When the strontium palladium tin arsenide SrPd2SnAs in P4/nmm is calculated with r2SCAN+rVV10, the density of states within about 0.4 eV of the Fermi level is 0.447 states/eV per atom.
When Ni3Mn (Pm-3m) is measured, the ordered moment is 3.18 μB (Cu3Au type, ordered, for Mn, 298 K, neutron diffraction). When Cu3Au-type Ni3Mn is calculated with r²SCAN, the density of states within about 0.4 eV of the Fermi level is 0.633 states/eV per atom, the spin polarisation near the Fermi level is -27.89 % and the largest spin moment on one atom is 3.615 μB.
We ran r²SCAN on a neutral Ti-on-P antisite in titanium platinum phosphide TiPt5P in P4/mmm (supercell size: 28 atoms) and found that its density of states within about 0.4 eV of the Fermi level is 0.524 states/eV per atom.
When YIn7 in Fm-3m is calculated with AM05, the density of states within about 0.4 eV of the Fermi level is 0.476 states/eV per atom.
When a substitutional Cu impurity at the vanadium site in magnesium vanadium oxide MgV2O4 in I41/amd (1-in-8 replacement) is calculated with HSE03, the density of states within about 0.4 eV of the Fermi level is 0.109 states/eV per atom, the net spin moment of the cell is 0.000 μB and the largest spin moment on one atom is 1.632 μB.
We ran PBEsol on a neutral W vacancy defect (site 1 of 3) in ordered W0.75Mo0.25 in I4/mmm (supercell size: 32 atoms) and found that its density of states within about 0.4 eV of the Fermi level is 0.566 states/eV per atom.
We ran MS0 on Ga6PtCuPd8Ce4 in I-42m (remark: doubtful: the cells may be in different spin or electronic states, so their differences needn't come from the stated change) and found that its density of states within about 0.4 eV of the Fermi level is 0.713 states/eV per atom, its spin polarisation near the Fermi level is 35.15 % and its largest spin moment on one atom is 0.838 μB.
We ran r²SCAN on V substituting for Nb (16-fold site) in Be3Nb in R-3m (1 in 12) and found that its density of states within about 0.4 eV of the Fermi level is 0.291 states/eV per atom.
We ran r2SCAN+SOC on a substitutional Ba impurity at the La site (14-fold site) in La-Ag-Pb compound La5AgPb3 in P63/mcm (1-in-20 replacement) and found that its density of states within about 0.4 eV of the Fermi level is 0.908 states/eV per atom.
When a substitutional Ga impurity at the In site (6-fold site) in Ni-Ag-In-Bi compound Ni2Ag2In5Bi in P3m1 (1-in-15 replacement) is calculated with MS-PBEl, the density of states within about 0.4 eV of the Fermi level is 0.422 states/eV per atom.
When a substitutional Nb impurity at the Cr site in Cr-Ir compound CrIr3 in Pm-3m (1-in-8 replacement) is calculated with BEEF-vdW, the density of states within about 0.4 eV of the Fermi level is 0.784 states/eV per atom, the spin polarisation near the Fermi level is 36.57 % and the largest spin moment on one atom is 1.894 μB.
When a neutral Sb vacancy in Ti5GaSb2 in I4/mcm (32-atom cell) is calculated with LDA, the density of states within about 0.4 eV of the Fermi level is 1.029 states/eV per atom.
When a neutral Sc self-interstitial in Mn2Sc2CSi2 in I4/mmm (supercell size: 35 atoms) is calculated with PBEsol, the density of states within about 0.4 eV of the Fermi level is 0.768 states/eV per atom, the spin polarisation near the Fermi level is -1.58 % and the largest spin moment on one atom is 0.414 μB.
When a neutral Ba vacancy defect (site 1 of 2) in barium niobium titanium oxide Ba3Nb2TiO9 in P-3m1 (supercell size: 30 atoms) is calculated with r2SCAN-L, the density of states within about 0.4 eV of the Fermi level is 0.189 states/eV per atom.
When a neutral Sc-on-Y antisite in Y-Sc-Pd-In compound YSc2Pd4In in R-3m (supercell size: 32 atoms) is calculated with rev-vdW-DF2, the density of states within about 0.4 eV of the Fermi level is 0.611 states/eV per atom.
When a substitutional Sn impurity at the Bi site in Mg-Ag-Bi compound Mg4Ag5Bi in P4/mmm (1-in-4 replacement) is calculated with r²SCAN (remark: doubtful), the density of states within about 0.4 eV of the Fermi level is 0.251 states/eV per atom.
When a substitutional Pd impurity at the Ni site (5-fold site) in Sr-Ni-Ga compound SrNi2Ga2 in Cmme (1-in-12 replacement) is calculated with r2SCAN+rVV10, the density of states within about 0.4 eV of the Fermi level is 0.569 states/eV per atom.
We ran PBEsol on a neutral Mn vacancy (12-fold site) in TiMn12 in C2/m (26-atom cell) and found that its density of states within about 0.4 eV of the Fermi level is 1.322 states/eV per atom.
We ran HSE06 on a substitutional Pd impurity at the Ni site (next to 2 Au and 10 Ni) in Ni-Au compound Ni8Au in I4/mmm (Pd doping level: 12.5%) (remark: doubtful: the cell isn't fully relaxed) and found that its density of states within about 0.4 eV of the Fermi level is 0.297 states/eV per atom, its spin polarisation near the Fermi level is -28.86 %, its net spin moment of the cell is 6.764 μB and its largest spin moment on one atom is 1.016 μB.
We ran HSEsol on the strontium yttrium antimonide SrYSb in I4/mmm and found that its density of states within about 0.4 eV of the Fermi level is 0.763 states/eV per atom.
When a neutral S vacancy defect (next to 2 Mo and 1 V) in vanadium rhenium molybdenum sulfide V2ReMoS8 in Pmm2 (supercell size: 24 atoms) is calculated with vdW-DF-cx, the density of states within about 0.4 eV of the Fermi level is 0.297 states/eV per atom, the net spin moment of the cell is 0.006 μB and the largest spin moment on one atom is 0.004 μB.
When neutral interstitial O in Hf-Pd compound Hf3Pd4 in R-3 (supercell size: 28 atoms) is calculated with rev-vdW-DF2, the density of states within about 0.4 eV of the Fermi level is 0.627 states/eV per atom.
When a substitutional Nb impurity at the Ti site in L12 Al3Ti in Pm-3m (1-in-8 replacement) is calculated with HSE06, the density of states within about 0.4 eV of the Fermi level is 0.447 states/eV per atom.
We ran r²SCAN on a substitutional Cr impurity at the Rh site in L12 Rh3Ta in Pm-3m (1-in-24 replacement) and found that its density of states within about 0.4 eV of the Fermi level is 0.542 states/eV per atom, its spin polarisation near the Fermi level is 4.30 % and its largest spin moment on one atom is 2.948 μB.
We ran r²SCAN on the Mg-La-Pt-Cu compound Mg4La2PtCu in Amm2 and found that its density of states within about 0.4 eV of the Fermi level is 0.547 states/eV per atom.
We ran HSE06 on a substitutional Nb impurity at the Ta site (site 1 of 2) in MoTa2Si2C5 in P3m1 (Nb doping level: 25%) and found that its density of states within about 0.4 eV of the Fermi level is 0.328 states/eV per atom.
We ran PBEsol on a neutral Rb vacancy defect in NiRb2Br4Cl2 in I4/mmm (supercell size: 36 atoms) and found that its density of states within about 0.4 eV of the Fermi level is 0.425 states/eV per atom.
When W substituting for Mo (next to 3 S and 3 Se) in TaMoS3Se in P1 (1 in 4) is calculated with r2SCAN+rVV10, the density of states within about 0.4 eV of the Fermi level is 0.467 states/eV per atom.
When the Ir-Co-Cu-Al compound IrCoCu2Al6 in P3m1 is calculated with PBEsol, the density of states within about 0.4 eV of the Fermi level is 0.289 states/eV per atom.
When a neutral Bi-on-Sb antisite (site 1 of 2) in Y6As2Sb3Bi in P-1 (supercell size: 36 atoms) is calculated with r2SCAN+D3(BJ)+SOC, the density of states within about 0.4 eV of the Fermi level is 0.131 states/eV per atom.
When the Fe-Ni-Pd compound Fe3Ni2Pd3 in Cmmm is calculated with LAK, the density of states within about 0.4 eV of the Fermi level is 0.572 states/eV per atom, the spin polarisation near the Fermi level is -61.22 % and the largest spin moment on one atom is 3.306 μB.
We ran optB88-vdW on a substitutional Y impurity at the Hf site in Hf2CSn in R-3m (1-in-14 replacement) and found that its density of states within about 0.4 eV of the Fermi level is 0.415 states/eV per atom.